formula & symmetry & system & functional & calculated bandgap [eV] \\
\hline
orthorhombic ordered Sn0.25Ge0.75 & Pmm2 & (110) surface plane, H-terminated 7.1 Å slab & r2SCAN & 1.67 \\
Al5As3Sb2 & R3m & (11-20) surface, 8.3 Å film & HISS+SOC & 1.67 \\
tetragonal Ti5Ru4Al & P4/mmm & (101) surface plane, slab thickness = 12.0 Å & HSE06 & 0.00 \\
Rb2NaRhBr6 & - & (10-10) film, about 13 Å thick (on the ordered crystal's own axes) & HSE06 & 3.21 \\
tetragonal NiPtSi4 & P4/mmm & - & TM & 0.00 \\
trigonal potassium hexachloroniobate(IV) (K2NbCl6) & P-3m1 & - & r2SCAN & 0.00 \\
orthorhombic BaSrCdPBi & Cmc21 & - & HSE06 & 0.57 \\
hexagonal YCu3Ga2 & P63/mmc & (10-10) surface plane, slab thickness = 7.1 Å & HISS & 0.00 \\
monoclinic Sb6STe8 & Cm & two-dimensional (2D) nanosheet, 2 ML & r2SCAN+D3(BJ) & 0.61 \\
Ta2CN & P-6m2 & (11-20) surface, 5.9 Å film & HSE06 & 0.00 \\
Cd3SSe2 & Cc & - & HSE06 & 1.64 \\
TiTaSi & - & film, in (100) orientation,, slab thickness of about 11 Å, surface indexed in the ordered cell & MS0 & 0.00 \\
orthorhombic Mg2LaPd & Cmcm & (001) surface plane, slab thickness = 12.4 Å & HSE06 & 0.00 \\
tetragonal CaCoMnGe2 & I-4m2 & (100) surface plane, slab thickness = 7.9 Å & HSE06 & 0.00 \\
tetragonal Ti2PdNi2 & P4/mbm & - & r2SCAN+rVV10 & 0.00 \\
monoclinic Cu2HgGeS3Te & Cm & (010) surface plane, slab thickness = 7.9 Å & r2SCAN+SOC & 1.38 \\